First-principles data

Q: What does PBEsol give for Ag2PdY3 (P4/mmm, No. 123)?
A: The incompressibility is 83 GPa.

Q: What does PBEsol+D3 give for AgHgMg2Zn2 (C2/m, No. 12) (remark: doubtful: it includes the strain energy of another functional's geometry)?
A: The E_mix (ref. Mg2AgZn3 and Mg2AgHg3, both R-3m) is -6.656 meV per atom.